First-principles data

formula & system & method & remark & ΔrE for separately adsorbed species [eV] \\
\hline
MoO(OH)Cl2* → MoOCl2* + OH* on Mo(321) & - & RPBE//rev-vdW-DF2 & this method puts whole depositions too far uphill & -0.51 \\
elementary step NH3* → NH2* + H* on NH-covered Ru(0001) with 5.9 preadsorbed NH per nm² & in-plane cell area 1.02 nm² & RPBE//rev-vdW-DF2 & not checked against measurements; the layer rearranges into a lower form than its reference & -0.14 \\